Calculated properties

Within DFT (r2SCAN), tetragonal Ta$_{4}$N$_{3}$ (I4/mmm) (+2.4% uniaxial strain along [001]) is found to have a unit cell dimension a of 4.360 angstrom, a unit-cell edge length c of 8.783 angstrom, a density ρ of 15.23 g/cm³, a mean NN distance of 2.184 angstrom, a distance from tantalum to the closest atom in its first coordination shell of 2.180 angstrom and a maximum first-shell Ta–neighbour separation r$_{max}$ of 2.364 angstrom.

Within DFT (r2SCAN), Nb8AsP7 (Cmm2) (at 12 GPa) is found to have a unit cell dimension a of 6.597 angstrom, a length of lattice vector b of 6.620 angstrom, a unit-cell edge length c of 11.20 angstrom, a density ρ of 7.029 g/cm³, a mean NN distance of 2.496 angstrom and a distance from phosphorus to the closest atom in its first coordination shell of 2.488 angstrom.

tetragonal NaBVO$_{4}$ (I-4) was studied in DFT (r2SCAN), where its unit cell dimension a equals 4.812 angstrom, its unit-cell edge length c equals 7.340 angstrom, its density ρ equals 2.906 g/cm³ and its mean NN distance equals 1.640 angstrom.

In experiments on Si (Si(III), cI16, Ia-3), a = 6.636 Å (metastable phase made under pressure). In experiments on Si (Si-III (gamma), cubic, Ia-3), the density is 2.559 g/cm³ (metastable, after pressure release). Within DFT (r2SCAN), Si-III (-1.2% uniaxial strain along [111]) is found to have a unit cell dimension a of 6.627 angstrom, a density ρ of 2.564 g/cm³, a mean NN distance of 2.315 angstrom, a distance from silicon to the closest atom in its first coordination shell of 2.314 angstrom, a maximum first-shell Si–neighbour separation r$_{max}$ of 2.391 angstrom and a mean lateral strain ε$_{lat}$ of 0.234 %.

Ta4Nb3 (P6/mmm) (-1.2% biaxial strain in the (0001) plane) was studied in DFT (r2SCAN), where its unit cell dimension a equals 5.149 angstrom, its unit-cell edge length c equals 5.544 angstrom, its density ρ equals 13.08 g/cm³, its mean NN distance equals 2.691 angstrom, its distance from niobium to the closest atom in its first coordination shell equals 2.574 angstrom and its maximum first-shell Nb–neighbour separation r$_{max}$ equals 2.574 angstrom.

Experimentally, unstrained Zr0.5Ti0.5O2 (orthorhombic, Pbcn) has a density of 5.15 g/cm³ (theoretical density from unit cell). monoclinic ordered Zr$_{0.5}$Ti$_{0.5}$O$_{2}$ (C2) (-3% biaxial strain in the (001) plane) was studied in DFT (r2SCAN), where its unit cell dimension a equals 5.372 angstrom, its length of lattice vector b equals 5.384 angstrom, its unit-cell edge length c equals 5.910 angstrom, its density ρ equals 4.437 g/cm³, its mean NN distance equals 1.971 angstrom and its distance from oxygen to the closest atom in its first coordination shell equals 1.946 angstrom.

monoclinic V$_{4}$Nb$_{2}$N$_{3}$ (C2) was studied in DFT-PBEsol, where its unit cell dimension a equals 4.982 angstrom, its length of lattice vector b equals 8.684 angstrom, its unit-cell edge length c equals 4.674 angstrom, its density ρ equals 7.094 g/cm³, its mean NN distance equals 1.997 angstrom and its β (conventional cell) equals 92.17 degrees.

tetragonal Zr$_{3}$Mg (I4/mmm) was studied in DFT (r2SCAN), where its unit cell dimension a equals 4.438 angstrom, its unit-cell edge length c equals 9.144 angstrom, its density ρ equals 5.495 g/cm³ and its mean NN distance equals 3.138 angstrom.